Computed values

formula  space group  case  functional  remark  result
amorphous In-Ga-Zn oxide (In:Ga:Zn = 3:2:1)  -  O atom (bonded to 4 In and 1 Zn; 3.40 Å from the defect) at an O vacancy (charge 0; the missing O was bonded to 2 In, 1 Ga and 1 Zn; nearest metals Zn at 1.5 Å, Ga at 1.7 Å, In at 2.2 Å, In at 2.7 Å and In at 3.2 Å)  DFT-r2SCAN  not checked against measurements; a learned potential made the glass; with the core hole its sign may differ  initial-state O 1s core-level shift (CLS) from the mean O binding energy in the defect-free film 0.18 eV; initial-state O 1s core-level binding energy shift relative to the same atom in the defect-free structure -0.01 eV
reaction Ni(iPr-dad)2* → Ni(CH3CH(CH3)NCHCHNC(CH3)CH3)(iPr-dad)* + H* on Ni/Si-terminated NiSi(111) precovered with 3.9 I per nm²  -  1.54 nm² cell, iPr-dad: 1,4-diisopropyl-1,4-diazabutadiene  r2SCAN+rVV10//rev-vdW-DF2  the same calculation in rev-vdW-DF2 missed its lab check on clean surfaces' barriers; it binds differently on the clean surface  E$_{TS}$(covered) − E$_{TS}$(clean), both relative to the gas phase 0.96 eV
quartz (SiO$_{2}$)  P3$_{2}$21  complex formed by gallium at the silicon position and germanium at the silicon position (Ga$_{Si}$–Ge$_{Si}$), charge +1, spin 1, about C1 symmetry, nucleus: Ga with 4 O at 1.73 to 1.95 Å, part of the defect, 1.95 Å from the atom with the most spin  r2SCAN on HSE06 geometries  the isotropic part lacks core polarization; in a test radical the isotropic part was over 25% off the all-electron value  isotropic hyperfine parameter a(⁶⁹Ga) -72.2 MHz; Ga-69 dipolar hyperfine constant A$_{dip}$ (A∥ = A$_{iso}$ + 2A_dip) 1.12 MHz
*CH$_{3}$CH(CH$_{3}$)OH → *CH$_{3}$CH(CH$_{3}$)O + *H on PF$_{3}$*-precovered Ru(0001), 2.9 PF$_{3}$* nm⁻²  -  supercell area of 1.02 nm²  harmonic transition-state theory on RPBE//rev-vdW-DF2  may be too fast, as any rise to the separated fragments isn't counted  log10 of the forward rate constant in s⁻¹ at 200 °C 4.5; log10 of the forward rate constant in s⁻¹ at 300 °C 5.9; log10 of the forward rate constant in s⁻¹ at 400 °C 6.9
(2×1) Si(100) with one bromine atom chemisorbed on each atom of the surface dimers  -  etch step (*Si)2SiBr2 + HF(g) → (*Si)SiBr2F + *SiH (HF breaking the Si-Si back bond; once the site has reacted with 1 Br2), cell area 1.18 nm²  r2SCAN+rVV10  includes the strain of a crowded layer; one ligand starts as a bridge to another atom  Si-F distance at the transition state (a bond that the reaction forms) 1.89 Å; Si-H distance at the transition state (a bond that the reaction forms) 1.86 Å; scissile F–H bond length in the transition structure 1.12 Å; scissile Si–Si bond length in the transition-state geometry 2.69 Å; lower bound on the imaginary frequency of the transition state 777 cm^-1
CH$_{3}$CHC(ads) → CH$_{2}$CHC(ads) + H(ads) on the Ir(100) surface  -  -  harmonic transition-state theory on rev-vdW-DF2  this method missed its lab check on barriers  log10 of the forward rate constant in s⁻¹ at 200 °C 6.8; log10 of the forward rate constant in s⁻¹ at 300 °C 7.7; log10 of the forward rate constant in s⁻¹ at 400 °C 8.4; 300 °C reverse rate constant per site at unit coverages, log10(k/s⁻¹) 5.3
atomic Cl adsorbed on Ni-terminated δ-Ni2Si(100) (axes b < a < c) precovered with 7.6 CH3 per nm²  -  1.05 nm² cell  RPBE//rev-vdW-DF2  the same calculation in rev-vdW-DF2 missed its lab check on clean surfaces; the layer rearranges into a higher form than its reference, and a lower one may exist; the search may have missed a lower arrangement of the layer  adsorbate binding energy (negative = attractive) -1.75 eV; change in adsorbate binding energy from the clean surface (positive = weakened, negative = strengthened) 1.33 eV
AlN  -  complex formed by silicon at the aluminum position and a missing nitrogen atom (Si$_{Al}$–v$_{N}$), charge -1, spin 1/2, about Cs symmetry, nucleus: Si with 3 N at 1.83 to 1.87 Å, part of the defect, 2.78 Å from the atom with the most spin  r2SCAN on HSE06 geometries  the isotropic part lacks core polarization  isotropic part of the ²⁹Si hyperfine tensor 2.52 MHz; ²⁹Si anisotropic HFCC A$_{aniso}$ (A∥ = A$_{iso}$ + 2A_aniso) -3.15 MHz
gas-phase dissociation ZrH(iPr)3 → Zr(iPr)3 + H  -  -  B2GP-PLYP-D3(BJ)//ωB97X-D3(BJ)  not checked against measurements  BDE at 0 K 3.25 eV
fluorinated (-111) surface of monoclinic HfO$_{2}$ with 18.3 F atoms per nm²  -  surface F atom (bonded to Hf; 0.5 Å below the adsorbate-free surface's top heavy atom) beside intact adsorbed MoF6, θ = 0.76 nm⁻²  r2SCAN on r2SCAN+rVV10 geometries  the surface is metastable, as it has a lower form; a bond of the surface opens  ground-state Bader charge of F -0.68 e; QTAIM charge of F in the presence of the core hole, including the hole's charge 0.04 e
clean α-Al$_{2}$O$_{3}$(0001) surface  -  band of the rock of CH3 bonded to N (the 4th highest in wavenumber of 4 such; 5 modes per cell) at the reacting site after the step SiMe2(NMe2)2 → SiMe2(NMe2)* + NMe2*, 1.4 nm² surface cell  DFT-PBEsol  not checked against measurements; other bonds also changed, which the equation doesn't show; the product may have lower forms; rough, from few k-points  absolute IR intensity A per cell (E ∥ surface, both directions summed) 77 km/mol
gas-phase dissociation TiCl2(OMe)2 → TiCl2(OMe) + OCH3  -  -  CCSD(T)//ωB97X-D3(BJ)  not checked against measurements; some of this molecule's thresholds have a large triples correction  BDE at 0 K 4.24 eV
a-MgSiO$_{3}$  -  reaction Si-O + HCl → Si-Cl + H-O of one molecule with one Si-O bond, one reaction site chosen for a low transition state: 1.57 Å bond, attacked Si 4-fold coordinated by O, leaving O linked to 1 Si and 1 Mg at 117° from the bond  PBE0-D3(BJ) on r2SCAN+rVV10 geometries  the same calculation in r2SCAN+rVV10 missed its lab check on reaction energies; a learned potential made the glass; other bonds change too; the search is unsure in glasses with a metal; the molecule splits at another bond first; the attacked bond doesn't fully break  ΔE$_{rxn}$ (vs. free molecule + empty glass, negative = favourable) 1.02 eV
amorphous ZnSnO3  -  one H2 molecule, at one cell's bottleneck, centred 1.52 Å from the nearest atom of the undisturbed glass, closest contact H to O 1.85 Å  r2SCAN+rVV10  a learned potential made the glass; bonds of the glass change; for the intact gas, which may also react with the glass; one of the path's saddles is unconfirmed, so the barrier may be too low; a lower path may be missing  jump length across the barrier 1.1 Å; max. net displacement of a matrix atom in the diffusion jump 1.3 Å; activation energy for that single hop out of the shallower well (coarser computational settings) 0.04 eV; saddle-point energy of that single hop relative to its lower-energy endpoint (lower-precision settings) 0.28 eV
a-HfO$_{2}$ with Pt(111) top and bottom electrodes  -  Pt atom (bonded to 1 O at 2.02 Å and 9 Pt at 2.62 to 3.04 Å; bonded to the added O; 2.3 Å into the electrode from the electrode's outer plane) at interstitial O (2.9 Å into the electrode from the electrode's outer plane) in a stack  PBEsol ΔSCF on r2SCAN geometries  atoms' shifts narrowly missed their lab check; one small model of the interface; the stack has a lower, rebuilt form; includes a wider rearrangement of the stack  Pt 4f core-level shift relative to the same atom in the defect-free structure 0.45 eV; Pt 4f initial-state shift referenced to the same atom without the defect 0.33 eV; final-state contribution to the Pt 4f core-level shift relative to the same atom without the defect 0.12 eV
B-doped Σ13 (510)[001] symmetric tilt grain boundary of bcc W  -  interstitial solute, areal density 1.3 nm⁻²  PBEsol + Landauer transport  the same calculation in r2SCAN missed its lab check on pure metals' clean boundaries; may not be converged  solute-induced increase in specific grain boundary resistance -0.052 fΩ m²; AR 0.703 fΩ m²; mean reflection coefficient for electrons 40.3 %; area-normalized Landauer conductance 0.5740 ×10¹⁵ S/m²
bare (001) face of tetragonal-phase SrTiO$_{3}$, terminated by a TiO$_{2}$ plane  -  etch step *OH + *OH → *O + H2O(g) (H2O forming from OH and a neighbouring OH; once the site has reacted with 2 HCl), 1.21 nm² supercell  transition-state theory on HSE06-D3(BJ)//r2SCAN+rVV10  not checked against measurements; the initial surface may have a lower form; the products lie above the transition state  log10(k [s⁻¹]) of the activated step at 25 °C -1.2; log10(k [s⁻¹]) of the activated step at 250 °C 4.9; log10(k [s⁻¹]) of the activated step at 600 °C 8.0
an adlayer of CuCp on Al/Cu-terminated θ-CuAl2(101)  -  1.41 nm² cell  optB88-vdW//rev-vdW-DF2  not checked against measurements  adsorbate formation energy averaged over the layer, 0.7 nm⁻², with chemical potentials set by Cu(s), CH$_{4}$(g) and H$_{2}$(g) 5.10 eV; adsorbate formation energy averaged over the layer, 1.4 nm⁻², with chemical potentials set by Cu(s), CH$_{4}$(g) and H$_{2}$(g) 5.14 eV; adsorbate formation energy averaged over the layer, 3.6 nm⁻², with chemical potentials set by Cu(s), CH$_{4}$(g) and H$_{2}$(g) 5.43 eV; adsorbate formation energy averaged over the layer, 4.3 nm⁻², with chemical potentials set by Cu(s), CH$_{4}$(g) and H$_{2}$(g) 5.56 eV
second transition state in the aqueous cleavage of the Si-Sb bond of SiH2(OH)-SbH2 (a cluster model of antimony-doped silicon) by water (helped by NH3)  -  3 further explicit waters, etchant at 1 mol/L, associative path; at this point: Si-Sb breaks  ωB97M-V/SMD//B3LYP-D4  -  Si-Sb Wiberg bond order (bond to the leaving group) 0.76; intrinsic atomic orbital (IAO) charge on the Si center 1.03 e; IAO atomic charge on the departing Sb atom -0.10 e
a Ge vacancy near the interface of GeO2 on Ge(001)  -  7.9 Å into the Ge from interface 1, at a site bonded to 4 Ge  TASK  one site in one model; not converged with the cell's size; the same calculation in HSE06 missed its lab check  disproportionation energy U_eff for 2 D^q → D^(q+1) + D^(q−1), q = 0 0.41 eV; disproportionation energy U_eff for 2 D^q → D^(q+1) + D^(q−1), q = -1 0.21 eV; disproportionation energy U_eff for 2 D^q → D^(q+1) + D^(q−1), q = -2 0.45 eV
CH$_{2}$C(CH$_{2}$)NH$_{2}$* → CH$_{2}$C(CH$_{2}$)NH* + H* on η2-CuAl(001) (Al/Cu-terminated, axis convention b < c < a)  -  -  RPBE//rev-vdW-DF2  -  E$_{TS}$ − E$_{IS}$, with the adsorbed reactant as initial state 1.23 eV
HBr adsorbed on bare 4H-SiC(11-20)  -  coverage 0.93 per nm², reacted: split into Br (on Si) and H (on C), 1 Br-H bond opened  RPBE-D3//r2SCAN+rVV10  the same calculation in r2SCAN+rVV10 missed its lab check; other products may be lower  adsorption energy of the reacted state relative to the gas-phase molecule (negative if exothermic) -3.10 eV
two-step thermal ALD of Rh on Rh(100), with a (cyclopentadienyl)dicarbonylrhodium dose followed by an O$_{2}$ dose  -  doses: 10 Pa for 2 s then 100 Pa for 10 s, with 5 s purges  a mean-field microkinetic model on RPBE//rev-vdW-DF2 (worse than guessing on published processes)  this model missed its lab check; the precursor already loosens a ligand as it lands; the model has no sink for the precursor's carbon, so any that stays limits growth; saturation is unsure, as dense layers rebuild the surface; no growth of Rh, with solid RhO2 favoured; that may be false, as this functional puts deposition too far uphill  net Rh GPC at 100 °C 0.00 atoms/nm²
amorphous Ga-Zn-O with Ga:Zn = 2:1  -  O atom (of a hydroxyl; neighbours Ga at 2.03 Å (which has 5 O), Ga at 2.04 Å (5 O), Zn at 2.11 Å (4 O); H at 0.975 Å; 0.97 Å from the defect) at an O vacancy holding two H (charge +2; as one H on metal and a hydroxyl; the missing O was bonded to 2 Ga and 1 Zn; nearest metals Zn at 1.7 Å, Ga at 1.8 Å, Ga at 3.1 Å, Ga at 3.3 Å and Ga at 3.3 Å)  r2SCAN ΔSCF  a learned potential made the glass; includes a lasting rearrangement of the glass; without the cell's charged background, about 0.2 eV higher per unit of positive charge  O 1s core-level binding energy shift relative to the O average in the defect-free film 2.17 eV
P at the Σ11 (113)[1-10] symmetric tilt grain boundary in bcc Mo  -  most stable interstitial site, one solute atom per 0.99 nm²  DFT-r2SCAN  this method missed its lab check  E$_{seg}$ relative to a substitutional site in bulk Mo (negative if bound) -1.89 eV
β-Si$_{3}$N$_{4}$(0001) with 6.0 NH$_{2}$/nm² and 6.0 NH/nm²  -  band of the N-H stretch of hydrogen-bonded NH bonded to two Si (the lower in wavenumber of 2 such; one mode per cell) at the reacting site after the step N-H* + SiHCl3 → N-SiHCl2* + HCl, 1.5 nm² surface cell  DFT-PBEsol  the product may have lower forms  average length of the stretching bonds 1.051 Å
near-interface N dangling bond with two Si back bonds for Si$_{3}$N$_{4}$ on polar-oriented GaN  -  3.3 Å into the amorphous Si3N4 from interface 1, the Ga face, (0001), of GaN against Si3N4, total charge 0, reaction: N• + H2 → N-H + H  r2SCAN+rVV10  one path at one site in one model; not checked against measurements  initial-state energy relative to the isolated neutral dangling bond and gas-phase H$_{2}$ 0.34 eV; transition-state energy relative to the isolated neutral dangling bond and gas-phase H$_{2}$ 0.52 eV; energy change from the isolated neutral dangling bond and gaseous H$_{2}$ to the final state -0.18 eV; total-energy change from separated reactants to separated products -0.08 eV
bare Ge(100), with buckled dimers (p(2×2))  -  C atom (bonded to 3 H and N; one of 8 alike) of intact adsorbed Ti(NMe2)4, coverage 0.78 per nm²  PBEsol ΔSCF on r2SCAN+rVV10 geometries  not checked against measurements  core-level C 1s binding-energy shift relative to C bonded to 3 H and N in gaseous Ti(NMe2)4, a mean over 8 such atoms -0.19 eV
gaseous VEt4⁺  -  triplet, rearranged, cation of: tetraethylvanadium  ωB97X-D3(BJ)  -  net atomic charge of vanadium in the Hirshfeld scheme 0.33 e; unpaired spin population on vanadium from Hirshfeld analysis 1.91
Ru(EtCp)2 adsorbed on bare In0.5Ga0.5As(110)  -  molecular adsorbate, areal density 0.51 nm⁻²  r2SCAN+rVV10  the alloy is an ordered stand-in  net atoms-in-molecules (Bader) charge on the adsorbate 0.01 e; adsorption-induced change in vacuum level, ΔE$_{vac}$ -0.49 eV
interstitial H atom in the vicinity of the a-La$_{2}$O$_{3}$/a-HfO$_{2}$ interface  -  z = 0.7 Å into a-La$_{2}$O$_{3}$ (z = 0 at interface 1), nearest bonded atoms 1 O at q = +1, 1 Hf and 2 La at q = -1, ε$_{F}$ = ε$_{VBM}$ of a-La$_{2}$O$_{3}$, μ set by molecular H$_{2}$  HISS  one site in one model; not checked against measurements  defect formation energy E$_{f}$ for q = 0 2.38 eV
CH$_{3}$* dissociation to CH$_{2}$* + H* over Si-precovered, Si-terminated NbSi$_{2}$(10-12) (11.7 adatoms/nm²)  -  supercell area of 1.53 nm²  rev-vdW-DF2  not checked against measurements; the layer has a lower arrangement that the search missed  ΔE$_{rxn}$ (species adsorbed separately) -0.05 eV